Crystal  Space group  Case  Functional  Result
K2Ba2Pt  P3m1, no. 156  -  r2SCAN+rVV10  solar-weighted absorptance of a planar surface 47 %
Sc2NH  R-3m, no. 166  -  r2SCAN  solar-weighted absorptance of a planar surface 55 %; localized surface plasmon resonance quality factor −ε1/ε2 at 633 nm 0.00; reflectance at 633 nm 28 %
MgPdAl  Pnma, no. 62  -  r2SCAN  solar-weighted absorptance of a planar surface 27 %; localized surface plasmon resonance quality factor −ε1/ε2 at 300 nm 0.57; reflectance at 300 nm 54 %; visible light transmittance of a film 10 nm thick 32 %
PtSbS  Pca21, no. 29  -  r2SCAN  solar-weighted absorptance of a planar surface 54 %; visible light transmittance of a film 200 nm thick 0.0 %
PtSbTe  P213, no. 198  -  r2SCAN  solar-weighted absorptance of a planar surface 47 %; localized surface plasmon resonance quality factor −ε1/ε2 at 300 nm 0.23; reflectance at 300 nm 53 %; visible light transmittance of a film 10 nm thick 19 %
Li5Hg3  P63/mcm, no. 193  -  r2SCAN  solar-weighted absorptance of a planar surface 17 %; localized surface plasmon resonance quality factor −ε1/ε2 at 633 nm 2.24; reflectance at 633 nm 84 %; visible light transmittance of a film 10 nm thick 39 %; variation of reflectance R with polarisation at 633 nm 4 points; intermediate-to-maximum principal plasma frequency ratio 0.75
Li5Hg2Bi  P4/mmm, no. 123  -  r2SCAN+rVV10  solar-weighted absorptance of a planar surface 39 %; localized surface plasmon resonance quality factor −ε1/ε2 at 555 nm 0.32; reflectance at 555 nm 54 %; visible light transmittance of a film 10 nm thick 32 %; variation of reflectance R with polarisation at 555 nm 6 points; intermediate-to-maximum principal plasma frequency ratio 1
Hg7Sb2  R-3, no. 148  -  r2SCAN+rVV10  solar-weighted absorptance of a planar surface 29 %; localized surface plasmon resonance quality factor −ε1/ε2 at 633 nm 0.62; reflectance at 633 nm 75 %; visible light transmittance of a film 10 nm thick 14 %; variation of reflectance R with polarisation at 633 nm 3 points; ⟨ε2^inter⟩ (λ = 800–2500 nm) 69.2
Nb6AlSn  Pm-3  -  r2SCAN  solar-weighted absorptance of a planar surface 38 %; localized surface plasmon resonance quality factor −ε1/ε2 at 800 nm 0.16; reflectance at 800 nm 62 %; visible light transmittance of a film 10 nm thick 18 %; variation of reflectance R with polarisation at 800 nm 0 points; intermediate-to-maximum principal plasma frequency ratio 1
Li2SrHg  Fm-3m  -  r2SCAN  solar-weighted absorptance of a planar surface 42 %; localized surface plasmon resonance quality factor −ε1/ε2 at 300 nm 0.00; reflectance at 300 nm 31 %; visible light transmittance of a film 10 nm thick 55 %
Nb3Au2  I4/mmm, no. 139  -  r2SCAN  solar-weighted absorptance of a planar surface 42 %; localized surface plasmon resonance quality factor −ε1/ε2 at 633 nm 0.00; reflectance at 633 nm 54 %; light transmittance τv for a 10-nm-thick layer 15 %
CaRh2B2  Fddd, no. 70  -  r2SCAN  solar-weighted absorptance of a planar surface 50 %; localized surface plasmon resonance quality factor −ε1/ε2 at 800 nm 0.00; reflectance at 800 nm 47 %; visible light transmittance of a film 10 nm thick 23 %; variation of reflectance R with polarisation at 800 nm 16 points
TaPd2  Immm, no. 71  -  r2SCAN  solar-weighted absorptance of a planar surface 44 %; localized surface plasmon resonance quality factor −ε1/ε2 at 633 nm 0.00; reflectance at 633 nm 52 %; visible light transmittance of a film 10 nm thick 22 %; variation of reflectance R with polarisation at 633 nm 6 points; intermediate-to-maximum principal plasma frequency ratio 0.93
GeSb  P-3m1, no. 164  -  r2SCAN+rVV10  solar-weighted absorptance of a planar surface 9 %; localized surface plasmon resonance quality factor −ε1/ε2 at 633 nm 2.58; reflectance at 633 nm 90 %; visible light transmittance of a film 10 nm thick 13 %; variation of reflectance R with polarisation at 633 nm 1 points; ⟨ε2^inter⟩ (λ = 800–2500 nm) 105.6
KCuTiTe3  Cmcm, no. 63  wavelength: 633, thickness: 10  r2SCAN+rVV10  solar-weighted absorptance of a planar surface 63 %; visible light transmittance of a film 10 nm thick 61 %; hyperbolic bandwidth 0.00 eV; variation of reflectance R with polarisation at 633 nm 30 points
SbAs  R3m, no. 160  -  r2SCAN+rVV10  solar-weighted absorptance of a planar surface 36 %; localized surface plasmon resonance quality factor −ε1/ε2 at 633 nm 0.00; reflectance at 633 nm 63 %; visible light transmittance of a film 10 nm thick 10 %; variation of reflectance R with polarisation at 633 nm 11 points; ⟨ε2^inter⟩ (λ = 800–2500 nm) 48.7
Sc2HfSe4  Cmmm, no. 65  -  r2SCAN+rVV10  solar-weighted absorptance of a planar surface 60 %; localized surface plasmon resonance quality factor −ε1/ε2 at 633 nm 0.00; reflectance at 633 nm 11 %; visible light transmittance of a film 200 nm thick 8 %; variation of reflectance R with polarisation at 633 nm 2 points
Y2GaS2  P4/nmm, no. 129  -  r2SCAN+rVV10  solar-weighted absorptance of a planar surface 46 %; localized surface plasmon resonance quality factor −ε1/ε2 at 633 nm 0.00; reflectance at 633 nm 57 %; visible light transmittance of a film 10 nm thick 64 %; variation of reflectance R with polarisation at 633 nm 41 points
PtInGa  P4/nmm, no. 129  -  r2SCAN  solar-weighted absorptance of a planar surface 24 %; localized surface plasmon resonance quality factor −ε1/ε2 at 532 nm 1.06; reflectance at 532 nm 62 %; visible light transmittance of a film 10 nm thick 49 %
Ir3Pd3Pt4H2  R-3m  -  r2SCAN  solar-weighted absorptance of a planar surface 21 %; localized surface plasmon resonance quality factor −ε1/ε2 at 633 nm 0.93; reflectance at 633 nm 76 %; visible light transmittance of a film 10 nm thick 18 %; variation of reflectance R with polarisation at 633 nm 1 points; ⟨ε2^inter⟩ (λ = 800–2500 nm) 76.4
Li5Hg2Bi5  I4mm  -  r2SCAN+rVV10  solar-weighted absorptance of a planar surface 21 %; localized surface plasmon resonance quality factor −ε1/ε2 at 633 nm 2.67; reflectance at 633 nm 71 %; visible light transmittance of a film 10 nm thick 47 %; variation of reflectance R with polarisation at 633 nm 60 points